DFT results

formula  symmetry  method  result
ThSbTe  P4/nmm  DFT-r2SCAN  phonon-limited resistivity at 300 K along the best direction 20.80 μΩ cm
Ca2MgPt3  R-3m  DFT-PBEsol  phonon-limited resistivity at 300 K along the best direction 8.84 μΩ cm; ratio of the highest to the lowest resistivity by direction 1.94; phonon-limited resistivity at 77 K by Ziman's formula 2.53 μΩ cm; rise of the phonon-limited resistivity with temperature at 300 K 0.35 % per K; Drude lifetime of the electrons at 300 K 20.8 fs; plasma energy in PBEsol 4.24 eV
RhAuBi2  P-3m1  DFT-r2SCAN  phonon-limited resistivity at 300 K along the best direction 17.74 μΩ cm; ratio of the highest to the lowest resistivity by direction 1.98; phonon-limited resistivity at 77 K by Ziman's formula in r2SCAN 4.66 μΩ cm; rise of the phonon-limited resistivity with temperature at 300 K in r2SCAN 0.34 % per K; Drude lifetime of the electrons at 300 K in r2SCAN 6.5 fs; plasma energy in r2SCAN 5.95 eV
Th2PPo  R-3m  DFT-PBEsol  phonon-limited resistivity at 300 K along the best direction 18.73 μΩ cm; ratio of the highest to the lowest resistivity by direction 8.68; phonon-limited resistivity at 77 K by Ziman's formula 5.39 μΩ cm; rise of the phonon-limited resistivity with temperature at 300 K 0.35 % per K; Drude lifetime of the electrons at 300 K 14.2 fs; plasma energy in PBEsol 3.60 eV
Li2AuSn2  I41/amd  DFT-PBEsol  phonon-limited resistivity at 300 K along the best direction 15.65 μΩ cm; ratio of the highest to the lowest resistivity by direction 1.41; phonon-limited resistivity at 77 K by Ziman's formula 3.10 μΩ cm; rise of the phonon-limited resistivity with temperature at 300 K 0.36 % per K; Drude lifetime of the electrons at 300 K 12.1 fs; plasma energy in PBEsol 4.82 eV
MgNi3Be2  P4/mmm  DFT-PBEsol  phonon-limited resistivity at 300 K along the best direction 3.85 μΩ cm; ratio of the highest to the lowest resistivity by direction 1.34; phonon-limited resistivity at 77 K by Ziman's formula 0.49 μΩ cm; rise of the phonon-limited resistivity with temperature at 300 K 0.41 % per K; Drude lifetime of the electrons at 300 K 29.1 fs; plasma energy in PBEsol 6.03 eV
ThFe5  P6/mmm  DFT-PBEsol  phonon-limited resistivity at 300 K along the best direction 25.77 μΩ cm; mean spin polarisation of a current that phonons alone scatter 2 %; size of the mean spin polarisation of a current that phonons alone scatter 2 %; largest spin polarisation along any direction of a current that phonons alone scatter 5 %
Li3PdH3  P4/mmm  DFT-r2SCAN  phonon-limited resistivity at 300 K along the best direction 16.65 μΩ cm; ratio of the highest to the lowest resistivity by direction 4.29; phonon-limited resistivity at 77 K by Ziman's formula in r2SCAN 2.40 μΩ cm; rise of the phonon-limited resistivity with temperature at 300 K in r2SCAN 0.518 % per K; Drude lifetime of the electrons at 300 K in r2SCAN 24.1 fs; plasma energy in r2SCAN 3.01 eV
Mg2Rh  I4/mmm  DFT-PBEsol  phonon-limited resistivity at 300 K along the best direction 5.33 μΩ cm; ratio of the highest to the lowest resistivity by direction 1.34; phonon-limited resistivity at 77 K by Ziman's formula 1.01 μΩ cm; rise of the phonon-limited resistivity with temperature at 300 K 0.37 % per K; Drude lifetime of the electrons at 300 K 25.9 fs; plasma energy in PBEsol 5.43 eV
ThTc2Si2  I4/mmm  DFT-r2SCAN  phonon-limited resistivity at 300 K along the best direction 33.80 μΩ cm; ratio of the highest to the lowest resistivity by direction 1.26; phonon-limited resistivity at 77 K by Ziman's formula in r2SCAN 6.98 μΩ cm; rise of the phonon-limited resistivity with temperature at 300 K in r2SCAN 0.361 % per K; Drude lifetime of the electrons at 300 K in r2SCAN 6.1 fs; plasma energy in r2SCAN 4.51 eV
LaAu2  I4/mmm  DFT-PBEsol  phonon-limited resistivity at 300 K along the best direction 17.00 μΩ cm; ratio of the highest to the lowest resistivity by direction 1.15; phonon-limited resistivity at 77 K by Ziman's formula 4.25 μΩ cm; rise of the phonon-limited resistivity with temperature at 300 K 0.34 % per K; Drude lifetime of the electrons at 300 K 9.0 fs; plasma energy in PBEsol 5.40 eV
RbCu2S2  I4/mmm  DFT-PBEsol  phonon-limited resistivity at 300 K along the best direction 31.68 μΩ cm; ratio of the highest to the lowest resistivity by direction 5.87; phonon-limited resistivity at 77 K by Ziman's formula 6.67 μΩ cm; rise of the phonon-limited resistivity with temperature at 300 K 0.37 % per K; Drude lifetime of the electrons at 300 K 17.1 fs; plasma energy in PBEsol 2.55 eV
Ca2Pd2H  P4/mmm  DFT-PBEsol  phonon-limited resistivity at 300 K along the best direction 10.97 μΩ cm; ratio of the highest to the lowest resistivity by direction 1.46; phonon-limited resistivity at 77 K by Ziman's formula 3.02 μΩ cm; rise of the phonon-limited resistivity with temperature at 300 K 0.37 % per K; Drude lifetime of the electrons at 300 K 12.8 fs; plasma energy in PBEsol 5.25 eV
Hf2CS MAX phase  P6_3/mmc  DFT-PBEsol  phonon-limited resistivity at 300 K along the best direction 10.43 μΩ cm; ratio of the highest to the lowest resistivity by direction 1.74; resistivity at 300 K of a square wire 8 nm wide 35.1 μΩ cm
LaCoNiAl5  Imm2  DFT-r2SCAN  phonon-limited resistivity at 300 K along the best direction 12.58 μΩ cm; ratio of the highest to the lowest resistivity by direction 1.91; phonon-limited resistivity at 77 K by Ziman's formula in r2SCAN 2.13 μΩ cm; rise of the phonon-limited resistivity with temperature at 300 K in r2SCAN 0.381 % per K; Drude lifetime of the electrons at 300 K in r2SCAN 16.0 fs; plasma energy in r2SCAN 4.26 eV
CaNi2Si2  I4/mmm  DFT-PBEsol  phonon-limited resistivity at 300 K along the best direction 11.74 μΩ cm; ratio of the highest to the lowest resistivity by direction 1.11; phonon-limited resistivity at 77 K by Ziman's formula 1.69 μΩ cm; rise of the phonon-limited resistivity with temperature at 300 K 0.38 % per K; Drude lifetime of the electrons at 300 K 13.2 fs; plasma energy in PBEsol 5.42 eV